Task: estimate the r²SCANh result for SrGa2S4 (space group Fddd) (remark: without LO-TO splitting).
Answer: top zone-centre optical mode 415 1/cm

Task: estimate the r²SCAN+rVV10 result for Sc$_2$TeI$_2$ (space group #166).
Answer: mean atomic volume 30.3 Å³ per atom

Q: What does HSE06 give for Na$_2$ZnO$_2$ (sodium zinc oxide) (space group #14)?
A: The theoretical smallest valence-to-conduction band separation at the same k-point is 3.09 eV, the ρ is 3.63 g/cm³ and the E$_{hull}$ (compound itself excluded from the hull) is -3 meV atom⁻¹.

Task: estimate the r²SCAN result for Al$_2$Ir$_2$O$_7$ (aluminum iridium oxide) (space group #119).
Answer: formation enthalpy -1.58 eV atom⁻¹

Q: What does r²SCAN+rVV10 give for BaCu2Te2 (space group Pnma)?
A: The formation enthalpy is -0.87 eV atom⁻¹.

Task: estimate the DD-r²SCANH with spin-orbit coupling result for ordered CuGaTe$_{0.5}$S$_{1.5}$ (space group #5).
Answer: theoretical energy band gap 1.78 eV

Q: What does r²SCAN, of the electrons alone, at long wavelengths give for scheelite-type dysprosium niobate?
A: The birefringence Δn is 0.067 and the n is 2.110.

Task: estimate the r²SCAN+rVV10 result for a (100) slab of Cd$_2$ZnSe$_2$S (space group #44).
Answer: E$_{vac}$ − E$_{VBM}$ 6.00 eV

Task: estimate the Boltzmann equation in the hybrid HSE06 result for Tl$_2$Hg$_5$Te$_8$ (thallium mercury telluride) (space group #119) (temperature: 300) (remark: k-mesh untested).
Answer: HSE06-BTE ⟨κ$_l$⟩ at 300 K 0.692 W/(m·K), phonon thermal conductivity κ$_{ph}$ in the direction where it is lowest, from the Boltzmann equation with HSE06 at 300 K 0.67 W/(m·K) and κ$_{ph}$ anisotropy ratio (max/min, 300 K, HSE06-BTE) 1.04

Task: estimate the r²SCAN result for magnesium diselenite (space group #60).
Answer: phonon MFP at 50% of cumulative κ$_L$ at 300 K from the Boltzmann transport equation with r2SCAN 27.5 nm and Γ$_{4ph}$/Γ$_{total}$ of heat-carrying phonons at 300 K (r2SCAN, BTE) 11.9 %

Task: estimate the r²SCAN result for CuAu-ordered In$_{0.5}$Al$_{0.5}$As (space group #115).
Answer: lattice thermal conductivity along the a axis at 300 K from the Boltzmann transport equation with r2SCAN 27.98 W/(m·K), κ$_{ph}$(300 K) parallel to b from the Peierls–Boltzmann equation at the r²SCAN level 27.98 W/(m·K), κ$_L$ along c at 300 K (r2SCAN-BTE) 20.49 W/(m·K), phonon MFP at 50% of cumulative κ$_L$ at 300 K from the Boltzmann transport equation with r2SCAN 207.4 nm, isotropic average of the lattice thermal conductivity tensor at 300 K without isotopic disorder (phonon Boltzmann equation, r2SCAN meta-GGA) 25.55 W/(m·K) and Γ$_{4ph}$/Γ$_{total}$ of heat-carrying phonons at 300 K (r2SCAN, BTE) 13.4 %

Task: estimate the r²SCAN+rVV10 result for Ag$_2$CdSiTe$_2$Se$_2$ (space group #5).
Answer: formation enthalpy -0.29 eV atom⁻¹

Task: estimate the r²SCAN result for a (10-12) slab of Ta$_3$GeC$_2$ (space group #194).
Answer: work function Φ 3.95 eV

Task: estimate the r²SCAN result for Y$_4$AsS$_3$ (space group #221).
Answer: mean atomic volume 22.1 Å³ per atom

Task: estimate the derived from AMSET without the carriers' screening of phonons (r²SCAN's bands fitted to HSE06's, with spin-orbit coupling), and from the phonons' Boltzmann equation (r²SCAN) result for clinopyroxene MgGeO3 (space group C2/c).
Answer: n-type zT_max at 900 K with κ$_{lat}$ extrapolated from 300 K 0.0439

Task: estimate the r²SCAN result for MgTi4N5 (space group C2/m).
Answer: net magnetic moment μ 0.00 μ_B/atom